With r2SCAN, we obtain for an unsupported Ø 1.19 nm nanowire with [111] axial orientation, made of W in Im-3m (19 atoms/cell, 300 K, I ∥ wire axis) (remark: not checked against measurements) a ballistic conductance G_b of 17.2 G₀, a specific ballistic conductance G_b/A of 1.21 ×10¹⁵ S/m², a Sharvin conductance per unit area relative to the bulk value of 1.45 and a σ/σ_bulk (same constant τ) of 0.892.
With ωB97X-D3(BJ), we obtain for the gas-phase oxidative addition RhCp + Si2H6 → Rh(SiH3)2Cp an atomic charge of Rh in the first reactant from Hirshfeld population analysis of 0.23 e, a length of the Si-Si bond of the second reactant that undergoes reaction of 2.33 angstrom, a Mayer bond order (MBO) of the second reactant's reacting Si–Si bond of 0.95 and a Hirshfeld charge q(Si) at the reaction centre of the second reactant of 0.2 e.